Sn2LaKO6 (P4/mmm, No. 123), +2.4% uniaxial strain along [100], other dimensions held by r2SCAN → me* 0.22 mₑ
CrRu3 (Pm-3m), +0.8% uniaxial strain along [001] by LAK → N(E) within ~0.2 eV of EF 1.048 states/eV per atom, mean Fermi velocity ⟨vF⟩ 4.509 10⁵ m/s, E_strained − E_unstrained 0.617 meV per atom, uniaxial stress (+ tensile, − compressive) 1.990 GPa
CuNiO6 (R-3, No. 148) by PBEsol → heat of formation 0.19 eV atom⁻¹
ordered Mg0.8Hg0.2S0.4Te0.6 (Cm, No. 8) by MACE-MPA-0 (machine-learned potential) → heat of formation -0.89 eV atom⁻¹
C10H9BrClNO2 (P2_1, No. 4), at 4 GPa by rVV10 (remark: doubtful) → hole eff. mass (directional harmonic avg.) 2.833 mₑ
AgPd2Sb (P4/mmm, No. 123) by HSE06 → calculated electronic band gap 0.00 eV
ordered WMo2Al0.5Ga0.5 (P-1, No. 2), P-1 order by r2SCAN → calculated electronic band gap 0.00 eV
CmPd3 (Pm-3m, No. 221), +3% uniaxial strain along [110] by HSE06 → calculated electronic band gap 0.00 eV
NiCo4Ge2 (R-3m), +1.5% biaxial strain in the (0001) plane, other dimensions held by HSE06 → calculated electronic band gap 0.00 eV
ZrAu3NaTe4 (P-42m, No. 111), -2.4% biaxial strain in the (100) plane by r2SCAN → calculated electronic band gap 0.99 eV
SnHf2SSe5 (P3m1, No. 156) by evGW0@r²SCAN → calculated direct band gap 1.911 eV
RuAsSe (P2_1, No. 4) by r2SCAN → lattice parameter a 6.121 Å, b 6.090 Å, lattice constant c 6.201 Å, density ρ 7.958 g/cm^3, average nearest-neighbor distance ⟨dNN⟩ 2.433 Å, β (conventional cell) 113.0 degrees; vs experiment: RuAsSe (arsenopyrite type, P21/c): density = 8.11 g/cm³ (298 K, X-ray density)